- amorphous InGaZnO<sub>4</sub> (a-InGaZnO<sub>4</sub>), O atom (bonded to 3 In and 1 Zn; 3.43 Å from the defect) at an O vacancy (charge 0; the missing O was bonded to 1 In and 3 Zn; nearest metals In at 1.5 Å, Zn at 2.0 Å, Zn at 2.1 Å, Zn at 2.2 Å and Ga at 3.9 Å): HSE06 on r2SCAN geometries (remark: such values missed their lab check; a learned potential made the glass; the sign means little, as η is near 1) electric quadrupole coupling constant C_Q of the O-17 nucleus 2.44 MHz